Calculated properties

Formula & System & Method & Bader charge of P (mean over 3 atoms 2.8 Å from the defect's centre) [e] & Bader charge of In (mean over 3 atoms 3.3 Å from the defect's centre) [e] & Bader charge of In (mean over 5 atoms 4.2 Å from the defect's centre) [e] & Bader charge of In (mean over 3 atoms 5.0 Å from the defect's centre) [e] & Bader charge of P (mean over 2 atoms 5.4 Å from the defect's centre) [e] \\
\hline
InP & beryllium–sulfur complex (Be_In–S_P), charge state 0 & r2SCAN meta-GGA & -1.06 & 0.88 & 0.82 & 0.82 & -0.82 \\